First-principles data

According to PET-OMAD-S (machine-learned potential), the ordered Zr$_{0.5}$Ti$_{0.5}$N(10$\bar{1}$0) surface in R$\bar{3}$m, no. 166 (slab thickness = 4.5 Å) has an E$_{surf}$ of 3.0 J/m^2. According to PBE, the YSc$_{2}$InN$_{4}$(100) surface in I$\bar{4}$m2, no. 119 (slab thickness = 7.0 Å) has an E$_{surf}$ of 0.9 J/m^2. At the r2SCAN level, the ordered Sn$_{0.5}$Si$_{0.5}$O$_{2}$(100) surface in P$\bar{4}$2$_{1}$m, no. 113 (slab thickness = 9.1 Å) shows an E$_{surf}$ of 1.1 J/m^2. Experimentally, the (110) surface of GaAs (F-43m) has a surface energy of 0.76 J/m² ((110) face, fracture surface energy). According to Tersoff (force field), the gallium arsenide(110) surface (slab thickness = 22.4 Å) has an E$_{surf}$ of 0.9 J/m^2. According to vdW-DF-cx, the C40 tantalum disilicide(0001) surface in P6$_{4}$22, no. 181 (slab thickness = 6.6 Å) (remark: doubtful: it includes the strain energy of another functional's geometry) has an E$_{surf}$ of 2.7 J/m^2. At the revPBE level, the (11-20) surface of RuRh in R-3m (8.0 Å film) (remark: doubtful: it includes the strain energy of another functional's geometry) shows an E$_{surf}$ of 2.5 J/m^2. According to r2SCAN, the (100) surface of NbNi3 in Pmmn (8.5 Å film) (remark: doubtful: it includes the strain energy of another functional's geometry) has an E$_{surf}$ of 2.4 J/m^2. At the LDA level, the orthorhombic magnesium silicon nitride(010) surface in Pna2$_{1}$, no. 33 (slab thickness = 9.7 Å) (remark: doubtful: it includes the strain energy of another functional's geometry) shows an E$_{surf}$ of 2.3 J/m^2. According to PBE, the (100) surface of Pb3S2Se in C2/m (12.9 Å film) has an E$_{surf}$ of 0.3 J/m^2. According to r2SCAN, the (100) surface of Mg5ZnO6 in C2/m (19.0 Å film) has an E$_{surf}$ of 1.1 J/m^2. According to LDA, the ordered Sn$_{0.5}$Si$_{0.5}$C(11$\bar{2}$0) surface in R3m, no. 160 (slab thickness = 10.0 Å) (remark: doubtful: it includes the strain energy of another functional's geometry) has an E$_{surf}$ of 2.1 J/m^2. As measured, Nb (Im-3m) has a mean surface energy of 2.1 J/m² (high temperature, printed temperature unit doubtful). According to ADP (force field), the (110) surface of Nb in Im-3m (13.8 Å film) has an E$_{surf}$ of 1.6 J/m^2. At the PBE level, the ordered Al$_{0.5}$In$_{0.5}$N(11$\bar{2}$0) surface in R$\bar{3}$m, no. 166 (slab thickness = 4.6 Å) shows an E$_{surf}$ of 1.9 J/m^2. According to PBEsol, the BVS$_{4}$(100) surface in I$\bar{4}$, no. 82 (slab thickness = 12.6 Å) has an E$_{surf}$ of 0.2 J/m^2. According to SevenNet-l3i5 (machine-learned potential), the WGeSi(110) surface in I4mm, no. 107 (slab thickness = 9.3 Å) has an E$_{surf}$ of 1.6 J/m^2. At the PET-OMAD-S (machine-learned potential) level, the ordered AlP$_{0.5}$As$_{0.5}$(11$\bar{2}$0) surface in R3m, no. 160 (slab thickness = 9.9 Å) shows an E$_{surf}$ of 0.9 J/m^2. At the r2SCAN level, the TaW$_{3}$Mo(010) surface in Fmm2, no. 42 (slab thickness = 4.5 Å) shows an E$_{surf}$ of 3.2 J/m^2. According to PET-OMAD-S (machine-learned potential), the (10-10) surface of wurtzite AlN in P63mc (10.8 Å film) has an E$_{surf}$ of 2.2 J/m^2. At the r2SCAN level, the (110) surface of chalcopyrite MgSiP2 in I-42d (8.1 Å film) shows an E$_{surf}$ of 0.9 J/m^2. At the PBEsol level, the In$_{2}$Ga$_{2}$AlSb$_{5}$(11$\bar{2}$0) surface in R3m, no. 160 (slab thickness = 4.5 Å) (remark: doubtful: it includes the strain energy of another functional's geometry) shows an E$_{surf}$ of 0.4 J/m^2. At the MACE-MPA-0 (machine-learned potential) level, the CoCu$_{4}$(100) surface in C2/m, no. 12 (slab thickness = 11.0 Å) shows an E$_{surf}$ of 1.6 J/m^2. As measured, the (110) surface of InP (F-43m) has a surface energy of 0.86 J/m² (single crystal, (110) face, indentation bend fracture). At the PBEsol level, the indium phosphide(110) surface (slab thickness = 16.6 Å) shows an E$_{surf}$ of 0.7 J/m^2. According to SevenNet-0 (machine-learned potential), the (110) surface of MnZn in Pm-3m (4.2 Å film) has an E$_{surf}$ of 1.1 J/m^2. According to WC, the (100) surface of PtNiGeSi in Pmn21 (3.6 Å film) (remark: doubtful: it includes the strain energy of another functional's geometry) has an E$_{surf}$ of 1.5 J/m^2. According to PBE, the (11-20) surface of α-GeTe in R3m (4.2 Å film) (remark: doubtful: it includes the strain energy of another functional's geometry) has an E$_{surf}$ of 0.1 J/m^2. At the PET-OMat-S (machine-learned potential) level, the In$_{2}$GaAlP$_{4}$(11$\bar{2}$0) surface in P3m1, no. 156 (slab thickness = 4.0 Å) shows an E$_{surf}$ of 0.5 J/m^2. According to PW91, the tetragonal NiZn(110) surface (slab thickness = 9.4 Å) (remark: doubtful: it includes the strain energy of another functional's geometry) has an E$_{surf}$ of 1.6 J/m^2. According to PET-OMAD-S (machine-learned potential), the TaWN$_{2}$(11$\bar{2}$0) surface in P3m1, no. 156 (slab thickness = 6.1 Å) has an E$_{surf}$ of 1.4 J/m^2. According to PET-MAD-S 1.6+D3(BJ) (machine-learned potential), the InGaAsSb(11$\bar{2}$0) surface in R3m, no. 160 (slab thickness = 4.4 Å) has an E$_{surf}$ of 0.6 J/m^2. According to LDA, the (010) surface of In2AlPAs2 in Cm (8.2 Å film) has an E$_{surf}$ of 0.8 J/m^2. According to PET-MAD-S 1.6 (machine-learned potential), the Sc$_{2}$InY$_{2}$N$_{5}$(010) surface in Immm, no. 71 (slab thickness = 7.0 Å) has an E$_{surf}$ of 1.2 J/m^2. At the PBEsol level, the ScYAlN$_{3}$(11$\bar{2}$0) surface in P3m1, no. 156 (slab thickness = 7.9 Å) (remark: doubtful: it includes the strain energy of another functional's geometry) shows an E$_{surf}$ of 2.3 J/m^2.